When an In atom (neighbours O at 2.09, 2.10, 2.12, 2.13 and 2.13 Å; nearest metal Ga at 3.19 Å) in low-density a-InGaZnO$_{4}$ model with ρ = 4.75 g·cm⁻³ (pristine structure from quench run 3) is calculated with r²SCAN ΔSCF (remark: not checked against measurements; a learned potential made the glass), the core-level In 3d binding-energy shift (relative to its element's mean in the defect-free film) is -0.35 eV.